Simulation summary

| crystal | case | method | remark | result |
|---|---|---|---|---|
| gaseous 2,2,2-trifluoroethanol (CF3CH2OH) | O atom (bonded to H and C), in the isolated-molecule limit | CCSD(T) with a fixed core hole on r²SCAN+rVV10 geometries | - | XPS chemical shift of O 1s vs. O bonded to 2 H in H2O(g) 0.06 eV |
| amorphous In-Ga oxide (In:Ga = 1:1) | O atom (neighbours Ga at 1.90 Å (which has 4 O), In at 2.05 Å (5 O), In at 2.16 Å (5 O); 2.36 Å from the defect) at interstitial H (charge -1; as H on metal; nearest metals Ga at 1.7 Å, In at 1.9 Å, Ga at 2.9 Å, Ga at 3.0 Å and In at 3.5 Å) | HSE06 ΔSCF on r²SCAN geometries | not checked against measurements; a learned potential made the glass; usually not the lowest form at this charge; without the cell's charged background, about 0.2 eV higher per unit of positive charge | O 1s core-level binding energy shift relative to the O average in the defect-free film -0.63 eV |